Calculated properties

crystal & theory & remark & shortest interatomic distance to Al at the top of the lowest hopping barrier [Å] & z$_{TS}$ − z$_{top}$(clean) for the lowest-barrier hop [Å] & size of the adatom's Hirshfeld spin moment at the activated state of the easiest hop [Bohr magnetons] \\
\hline
individual Re atom on the (111) surface of Al & r²SCAN+rVV10 & functionals disagree on its spin & 2.32 & 1.45 & 1.02 \\